Compound, Symmetry, Method, Average nearest-neighbor distance at the 4-coordinate P site [Å]
Al3In3PSb5, "Pm, monoclinic", DFT (PBEsol), 2.510
ordered Ga0.25Al0.75P, "Cc, monoclinic", r2SCAN meta-GGA, 2.368
Ga2Al2N3P, Pm, DFT (PBEsol), 2.253
GaIn2P3, "Cm, monoclinic", DFT (PBE), 2.517
InGa2AlP4, Cm, DFT (PBEsol), 2.407
Cl2P2PtZr, "P2/m, monoclinic", DFT (PBE), 2.551
In3Ga5P8, Pm, DFT (PBEsol), 2.427
Ga2In3P6Sc, "Cm, monoclinic", DFT (PBEsol), 2.486
Al8GaInP10, "Cm, monoclinic", DFT (PBE), 2.404
BaCaMg4P4, "P2/m, monoclinic", DFT (PBEsol), 2.606
Al3Ga3As4P2, Cm, DFT (PBE), 2.400
AlGa5P6, "Cm, monoclinic", DFT (PBEsol), 2.357